Crystal	Symmetry	Case	Theory	Surface formation energy [J/m²]
chalcopyrite BeSnAs2	I-42d	(114) surface	r2SCAN+rVV10	1.06
Y2N (10-17) surface	R-3m, No. 166	-	r2SCAN meta-GGA	1.13